Computed values

PBE0-D3(BJ)//ωB97X-D3(BJ) run on gas-phase oxidative addition Rh(C2H4)Cp + HF → RhH(C2H4)CpF (remark: the same calculation in ωB97M-V missed its lab check on activation energies) finished: 298 K activation enthalpy for the singlet channel measured from the separated-reactant asymptote = 17.8 kJ mol⁻¹
r2SCAN-D4//ωB97X-D3(BJ) run on abstraction reaction Ta(CH3)3Cl2 + CF3 → Ta(CH2)(CH3)2Cl2 + CHF3 in the gas phase (remark: the same calculation in ωB97M-V missed its lab check on activation energies) finished: activation enthalpy at 298 K relative to the separated reactants on the doublet surface = 11.7 kJ mol⁻¹
PBE0-D3(BJ)//ωB97X-D3(BJ) run on the gas-phase abstraction Co(acac)2 + OH → Co(CH3C(O)CHC(CH2)O)(acac) + H2O, acac: acetylacetonate (remark: the same calculation in ωB97M-V missed its lab check on activation energies) finished: activation enthalpy at 298 K (from separated reactants, quintet path) = -18.8 kJ/mol
PW6B95-D3(BJ)//ωB97X-D3(BJ) run on gas-phase ligand exchange between Ti(CH3)Cl3 and SiH2I2 to form Ti(CH3)Cl2I and SiH2ClI (remark: not checked against measurements) finished: 298 K activation enthalpy for the singlet channel measured from the separated-reactant asymptote = 81.5 kJ mol⁻¹
ωB97M-V//ωB97X-D3(BJ) run on gas-phase ligand exchange between Al(CH3)2Cl and SiCl(CH3)3 to form Al(CH3)Cl2 and Si(CH3)4 (remark: not checked against measurements) finished: 298 K activation enthalpy for the singlet channel measured from the separated-reactant asymptote = 79.6 kJ mol⁻¹
PW6B95-D3(BJ)//ωB97X-D3(BJ) run on gas-phase proton-transfer reaction GeCl3I + HI → GeCl2I2 + HCl (remark: the same calculation in ωB97M-V missed its lab check on activation energies) finished: 298 K activation enthalpy for the singlet channel measured from the separated-reactant asymptote = 124.9 kJ mol⁻¹
PW6B95-D3(BJ)//ωB97X-D3(BJ) run on gas-phase ligand exchange between SiF4 and SiCl(CH3)3 to form SiClF3 and SiF(CH3)3 (remark: not checked against measurements) finished: 298 K activation enthalpy for the singlet channel measured from the separated-reactant asymptote = 145.7 kJ mol⁻¹
PW6B95-D3(BJ)//ωB97X-D3(BJ) run on gas-phase ligand exchange MoCp2Cl2 + Si2H6 → MoHCp2Cl + SiH3SiH2Cl (remark: not checked against measurements) finished: 298 K activation enthalpy for the singlet channel measured from the separated-reactant asymptote = 115.4 kJ mol⁻¹
r2SCAN-D4//ωB97X-D3(BJ) run on gas-phase proton-transfer reaction BBr(NH2)2 + NH3 → B(NH2)3 + HBr (remark: the same calculation in ωB97M-V missed its lab check on activation energies) finished: 298 K activation enthalpy for the singlet channel measured from the separated-reactant asymptote = 11.8 kJ mol⁻¹
ωB97M-V//ωB97X-D3(BJ) run on gas-phase reaction MoCp2 + C6H5OH → MoH(OC6H5)Cp2, second reactant: a molecular model of a phenolic hydroxyl; surface modeled: an oxidised carbon mask, or a resist (remark: not checked against measurements) finished: enthalpy of activation at 298 K (triplet pathway, from separated reactants) = 92.9 kJ mol⁻¹
CCSD(T)//ωB97X-D3(BJ) run on abstraction reaction ReCl5 + CH3 → ReCl4 + CH3Cl in the gas phase (remark: the same calculation in ωB97M-V missed its lab check on activation energies; strong spin-orbit coupling is left out; its basis overbinds saddles with such heavy atoms, so the barrier is probably too low) finished: ΔH_act at 298 K (quartet PES, separated reactants as zero) = 12.2 kJ mol⁻¹
CCSD(T)//ωB97X-D3(BJ) (ωB97X-V for some structures) run on gas-phase ligand exchange between WHCl4 and SiH4 to form WH2Cl3 and SiH3Cl (remark: not checked against measurements; strong spin-orbit coupling is left out; its basis overbinds saddles with such heavy atoms, so the barrier is probably too low) finished: activation enthalpy at 298 K relative to the separated reactants on the doublet surface = 38.9 kJ mol⁻¹
PW6B95-D3(BJ)//ωB97X-D3(BJ) run on gas-phase protolysis W((CH3)3CN)2(N(CH3)2)2 + CH3OH → W((CH3)3CN)2(N(CH3)2)(CH3O) + HN(CH3)2 (remark: the same calculation in ωB97M-V missed its lab check on activation energies) finished: 298 K activation enthalpy for the singlet channel measured from the separated-reactant asymptote = 6.5 kJ mol⁻¹
PBE0-D3(BJ)//ωB97X-D3(BJ) run on gas-phase protolysis Ti(N(CH3)2)2Cl2 + HCl → Ti(N(CH3)2)Cl3 + HN(CH3)2 (remark: the same calculation in ωB97M-V missed its lab check on activation energies) finished: 298 K activation enthalpy for the singlet channel measured from the separated-reactant asymptote = -23.7 kJ mol⁻¹
r2SCAN-D4//ωB97X-D3(BJ) run on gas-phase proton-transfer reaction Mo(OH)F5 + H2O → Mo(OH)2F4 + HF (remark: the same calculation in ωB97M-V missed its lab check on activation energies) finished: 298 K activation enthalpy for the singlet channel measured from the separated-reactant asymptote = 36.7 kJ mol⁻¹
PBE0-D3(BJ)//ωB97X-D3(BJ) run on the gas-phase protolysis Ta((CH3)3CN)(N(CH3)2)3 + H2O2 → Ta((CH3)3CN)(N(CH3)2)2(OOH) + HN(CH3)2 (remark: the same calculation in ωB97M-V missed its lab check on activation energies; part of the path wasn't followed, so the barrier may be higher) finished: 298 K activation enthalpy for the singlet channel measured from the separated-reactant asymptote = -37.3 kJ mol⁻¹
PW6B95-D3(BJ)//ωB97X-D3(BJ) run on the gas-phase silylation SiH2I2 + Si2Cl6 → SiH2ISiCl3 + SiCl3I (remark: not checked against measurements; a lower saddle may exist) finished: 298 K activation enthalpy for the singlet channel measured from the separated-reactant asymptote = 265.8 kJ mol⁻¹
r2SCAN-D4//ωB97X-D3(BJ) run on gas-phase abstraction Co(EtCp)2 + H → Co(cyclo[C(CH2CH2)CHCHCHCH])(EtCp) + H2 (remark: the same calculation in ωB97M-V missed its lab check on activation energies) finished: enthalpy of activation at 298 K (triplet pathway, from separated reactants) = 10.1 kJ mol⁻¹
r2SCAN-D4//ωB97X-D3(BJ) run on gas-phase proton-transfer reaction Rh(CH2CHCH2)3 + PH3 → Rh(CH2CHCH2)2(PH2) + CH3CHCH2 (remark: the same calculation in ωB97M-V missed its lab check on activation energies) finished: 298 K activation enthalpy for the singlet channel measured from the separated-reactant asymptote = 13.6 kJ mol⁻¹
r2SCAN-D4//ωB97X-D3(BJ) run on the gas-phase protolysis Si(CH3)3(N(CH3)2) + CH3CH2OH → Si(CH3)3(OCH2CH3) + HN(CH3)2 (remark: the same calculation in ωB97M-V missed its lab check on activation energies) finished: 298 K activation enthalpy for the singlet channel measured from the separated-reactant asymptote = 64.8 kJ mol⁻¹
CCSD(T)//ωB97X-D3(BJ) run on silyl-transfer reaction WO2Cl2 + SiH2Cl2 → WO2(SiHCl2)Cl + HCl in the gas phase (remark: not checked against measurements; its basis overbinds saddles with such heavy atoms, so the barrier is probably too low) finished: 298 K activation enthalpy for the singlet channel measured from the separated-reactant asymptote = 172.4 kJ mol⁻¹
CCSD(T)//ωB97X-D3(BJ) run on homogeneous gas reaction in which Ni(CO)3 oxidatively adds HF to afford NiHF(CO)3 (remark: the same calculation in ωB97M-V missed its lab check on activation energies; a large T1 diagnostic; its basis overbinds saddles with such heavy atoms, so the barrier is probably too low) finished: 298 K activation enthalpy for the singlet channel measured from the separated-reactant asymptote = 140.3 kJ mol⁻¹
r2SCAN-D4//ωB97X-D3(BJ) run on abstraction reaction NH2 + Pt(acac)2 → NH3 + Pt(CH3C(O)CHC(CH2)O)(acac) (gas phase), acac: acetylacetonate (remark: the same calculation in ωB97M-V missed its lab check on activation energies) finished: activation enthalpy at 298 K relative to the separated reactants on the doublet surface = 0.6 kJ mol⁻¹
r2SCAN-D4//ωB97X-D3(BJ) run on gas-phase ligand exchange between MoF5 and SiCl4 to form MoClF4 and SiCl3F (remark: not checked against measurements) finished: activation enthalpy at 298 K relative to the separated reactants on the doublet surface = 25.3 kJ mol⁻¹